Simulation summary

Calculations on NaCuSc2Cl8 (P-1) with r²SCAN+rVV10 yield a CBM effective mass of 2.00 m_0.
With r²SCAN+rVV10, we obtain for C$_8$H$_8$BiCl$_3$N$_4$ (P$\bar{1}$, no. 2) a C$_{11}$ of 29.2 GPa, a C$_{12}$ of 13.7 GPa, a C$_{13}$ of 11.3 GPa, a C$_{22}$ of 27.0 GPa, a C$_{23}$ of 11.5 GPa and a C$_{33}$ of 19.9 GPa.
With r2SCAN meta-GGA, we obtain for Y2NiPt (Pmc21) an average atomic basin volume of yttrium from Bader analysis of 16.1 Å³, an average atomic basin volume of nickel from Bader analysis of 22.9 Å³ and an average atomic basin volume of platinum from Bader analysis of 29.6 Å³.
With r2SCAN meta-GGA, we obtain for YPdAl$_2$ (Cmcm, no. 63) a modulus of elasticity in shear of 52.1 GPa, a Young's modulus E of 132 GPa, a Poisson's ratio of 0.27, a ρ of 5.44 g/cm^3, a hydrostatic bulk modulus of 90.6 GPa and a universal anisotropy of 0.86.
Calculations on Ta$_2$WCu (P4/mmm, no. 123) with r2SCAN meta-GGA yield a Ta 5d PDOS at E$_F$ (states/eV/Ta atom) of 1.07, a W 5d PDOS at E$_F$ (states/eV/W atom) of 0.67 and a Cu 3d PDOS at E$_F$ (states/eV/Cu atom) of 0.25.
Calculations on Sr$_4$Zn$_3$Si$_5$ (P$\bar{6}$m2, no. 187) with r2SCAN meta-GGA yield a nearest-neighbour spacing d(Si–Si) of 2.44 Å, a shortest Zn–Si distance of 2.44 Å, a shortest Sr–Zn distance of 3.32 Å and a shortest Sr–Si distance of 3.33 Å.
With r²SCAN+rVV10, we obtain for Na2Pa2PuSe6 (C2/m) an E$_{form}$ of -1.62 eV per atom.
Calculations on orthorhombic BaSiO$_3$ with GW (G0W0 from r²SCAN) yield a theoretical band gap E$_g$ of 7.58 eV.